DFT results

Ta2C(01-11)/MgO(100) interface; r2SCAN+rVV10 (remark: this method failed a lab check: work of separation); work of separation 1.24 J/m²
Gd2BiO2(103)/ZrN(100) interface; r2SCAN+rVV10; work of separation 1.48 J/m²; shortest distance across 2.12 Å; contact potential 1.55 eV
NbIr3(100) on top of cubic ZnS(100), coincidence cell 2; r2SCAN+rVV10 with HSE06 band edges (remark: this method failed a lab check: a barrier's change between two metals on one substrate); electron barrier 1.59 eV; hole barrier 1.81 eV
Fm-3m SrS(100) on I4/mcm KN3(001); r2SCAN+rVV10; work of separation 0.496 J/m²; shortest distance across 2.74 Å; interface dipole 0.231 eV
orthorhombic SrZrO3(001)/LaYO3(100) interface; r2SCAN+rVV10; work of separation 2.71 J/m²; shortest distance across 2.09 Å; interface dipole 0.00538 eV
KBr(100)/P(010) interface; r2SCAN+rVV10; work of separation 0.239 J/m²; shortest distance across 3.55 Å; interface dipole -0.270 eV
RuGa2(001)/ZnSe(111)A interface; r2SCAN+rVV10; shortest distance across 2.41 Å
PtSi on a Si(001) substrate; r2SCAN; interface energy 0.825 J/m²
Pnma CoB(001) on P4/nmm WO3(001); r2SCAN+rVV10; shortest distance across 1.39 Å; interface dipole -1.09 eV
MgCu2(111)/BaSnO3(100) interface, coincidence cell 2; r2SCAN+rVV10 (remark: this method failed a lab check: work of separation); work of separation 2.66 J/m²
P-62m CaAgAs(0001) on Pmn21 Cu3AsS4(010); r2SCAN+rVV10; work of separation 1.03 J/m²; shortest distance across 2.39 Å; interface dipole -2.43 eV
AuSn4(010)/CdZnTe2(100) [zincblende (110)] interface; r2SCAN+rVV10 (remark: this method failed a lab check: work of separation); work of separation 0.416 J/m²